Simulation summary

PBEsol on HSE06 geometries predicts that chromium at the indium position in bixbyite indium oxide (charge +2, spin 1/2, on the In site with 6 O at a mean 2.19 Å, about C2 symmetry, nucleus: In with 6 O at 2.09 to 2.37 Å, 3.86 Å from the atom with the most spin, mean of 2 alike) (remark: the isotropic part lacks core polarization) has an isotropic hyperfine coupling constant a_iso for ¹¹⁵In of 29.7 MHz and an anisotropic ¹¹⁵In hyperfine interaction constant b (A∥ = a + 2b) of 0.83 MHz.